| Crystal | Space group | System | Theory | Remark | Substitutional energy [eV] |
|---|---|---|---|---|---|
| Si₅C | No. 10 | Ga substituting for Si (GaSi) (site 3 of 5), substitution level 1/20 | vdW-DF2 | doubtful: it includes the strain energy of another functional's geometry | 0.76 |
| SrRh2P2 | P3221 | Ir substituting for Rh (site 2 of 2), 1 in 12 | PBEsol | - | 0.19 |
| Cd4Hg2S3Se3 | Pmm2 | I substituting for Se (site 1 of 3), 1 in 6 | HSE06 | doubtful: it includes the strain energy of another functional's geometry | 1.31 |
| FrKAu₄P₂ | No. 119 | Cd substituting for Au (CdAu), substitution level 1/16 | PBEsol | - | 1.05 |
| L12 Pt₃Sn | - | Ti substituting for Sn (TiSn), substitution level 1/8 | PET-OMAD-S (machine-learned potential) | - | -1.95 |
| InAl2BP4 | Pm | Si substituting for P (site 4 of 4), 1 in 16 | PBEsol | - | 0.93 |
| Mn3N2 | I4/mmm | Be substituting for Mn (5-fold site), 1 in 24 | BEEF-vdW | doubtful: it includes the strain energy of another functional's geometry | 0.03 |
| tetragonal SrCuO₂ | - | F substituting for O (FO), substitution level 1/16 | AM05 | doubtful: it includes the strain energy of another functional's geometry | -1.77 |
| Sc₃RuAl₃Sn₂ | No. 189 | Hf substituting for Sc (HfSc), substitution level 1/9 | r2SCAN | - | 0.62 |
| YPd₄Zn₈ | No. 12 | Al substituting for Zn (AlZn) (12-fold site), substitution level 1/16 | r2SCAN | - | -0.56 |
| antiperovskite Ti₃AlC | - | Ga substituting for Ti (GaTi), substitution level 1/24 | PBEsol | - | 1.89 |
| SrCaAuN | No. 11 | Mg substituting for Ca (MgCa), substitution level 1/8 | r2SCAN | - | 0.55 |
| Y₃Al₄Ge₂ | No. 157 | As substituting for Ge (AsGe), substitution level 1/6 | PET-OMAD-S (machine-learned potential) | - | -0.35 |
| HfFeCo₄ | No. 216 | Ni substituting for Co (NiCo), substitution level 1/16 | r2SCAN | - | -0.01 |
| hexagonal gallium(II) telluride | No. 194 | Mn substituting for Te (MnTe), substitution level 1/16 | LDA | doubtful: it includes the strain energy of another functional's geometry | 3.78 |
| AgNCO | P21/m | P substituting for O, 1 in 8 | N12 | doubtful: it includes the strain energy of another functional's geometry | 1.46 |